{"compound": "hydroxylated monoclinic ZrO₂(1̄11) surface (4.5 bridging OH/nm²)", "system": "Si atom (bonded to N and 3 C) of intact adsorbed SiMe3(NMe2), θ = 0.75 nm⁻²", "method": "HSE06 ΔSCF on r2SCAN+rVV10 geometries", "remark": "not checked against measurements; a bond of the surface opens", "Si 2p3/2 core-level shift relative to Si bonded to N and 3 C in gas-phase SiMe3(NMe2) [eV]": -0.22}
{"compound": "reaction 2 Ir(CH2CHCH2)(CO)3(g) + 11 AlH3(N(CH3)3)(g) → Ir2Al9(s) + 2 AlH2(CH2CHCH2)(g) + 11 N(CH3)3(g) + 6 CO(g) + 29/2 H2(g)", "method": "rev-vdW-DF2", "remark": "this method missed its lab check, putting depositions too far uphill", "ZPE-uncorrected reaction energy (electronic energies only) [eV]": -0.21, "Gibbs free energy change at 200 °C for gaseous reactants and products each at 1 bar [eV]": -13.54, "Gibbs free energy change at 300 °C for gaseous reactants and products each at 1 bar [eV]": -16.09, "Gibbs free energy change at 400 °C for gaseous reactants and products each at 1 bar [eV]": -18.65}
{"compound": "NH₂/NH-terminated amorphous Si₃N₄ (4.3 NH₂/nm², 4.3 NH/nm²)", "system": "reaction N-H* + HfCp(NMe2)3 → N-Hf(C5H5)(NMe2)2* + HNMe2 (HfCp(NMe2)3 = (cyclopentadienyl)tris(dimethylamido)hafnium) at a full inhibitor layer of benzotriazole (bound by benzotriazole + NH2* → C6H4N3* + NH3; 3.4 per nm²), less one molecule per cell,, A = 1.16 nm², P = 10 Pa", "method": "transition-state theory on HSE06-D3(BJ)//r2SCAN+rVV10", "remark": "not checked against measurements; its edge-sharing tetrahedra may be unusually reactive; one patch of a glass that a learned potential made; the slab has a lower form; with estimated vibrations", "log10 of the net rate per site in s⁻¹ at 150 °C, ignoring competing reactions": -15.3, "log10 of the net rate per site in s⁻¹ at 250 °C, ignoring competing reactions": -13.6, "log10 of the net rate per site in s⁻¹ at 350 °C, ignoring competing reactions": -12.4}
{"compound": "hydrolysis of the Si–N bond in the silicon nitride cluster model SiF₃-N(SiH₃)₂ by water in aqueous solution", "system": "associative pathway in pure water, 3 extra explicit H2O", "method": "PBE0-D3(BJ)/SMD//B3LYP-D4", "remark": "this method missed its lab check; ωB97M-V's Si-N barriers are far below those from measured etch rates", "ΔG‡(25 °C, largest rise from reactants or any earlier minimum) [kJ mol⁻¹]": 36.0, "log10 of the pseudo-first-order Eyring rate constant per bond in s⁻¹ at 25 °C in pure water": 6.5}
{"compound": "intermediate in the gas-phase ligand-exchange reaction TiI₄ + BH₃ → TiHI₃ + BH₂I", "system": "singlet, both breaking and forming bonds present", "method": "ωB97X-D3(BJ)", "B–I distance (bond formed in the reaction) [Å]": 2.24, "Mayer bond order of the B–I bond formed in the reaction": 0.84}
{"compound": "dissociation of adsorbed CH₂CH into adsorbed CH₂C and H on the N/Ti-terminated TiN(100) surface", "method": "harmonic transition-state theory on r2SCAN+rVV10//rev-vdW-DF2", "remark": "the same calculation in rev-vdW-DF2 missed its lab check on barriers", "log10 kf(200 °C) in s⁻¹": -0.4, "log10 kf(300 °C) in s⁻¹": 1.7, "log10 kf(400 °C) in s⁻¹": 3.1, "log10(k_rev/s⁻¹) at 300 °C, per site at unit coverages": 9.4}
{"compound": "HfZrO4", "space_group": "Pc", "system": "Ge migration by the interstitial mechanism, an ordered alloy, path: the lowest for long-range travel along one line, charge 0", "method": "DFT-HSE06", "remark": "not checked against measurements", "Em [eV]": 1.43}
{"compound": "MoOI4 adsorbed on Si-terminated hexagonal MoSi2(10-11)", "method": "RPBE//rev-vdW-DF2", "remark": "the same calculation in rev-vdW-DF2 missed its lab check on binding energies", "harmonic Gibbs free energy of adsorption at 10 Pa and 200 °C [eV]": -0.30, "harmonic Gibbs free energy of adsorption at 10 Pa and 300 °C [eV]": 0.00, "harmonic Gibbs free energy of adsorption at 10 Pa and 400 °C [eV]": 0.30}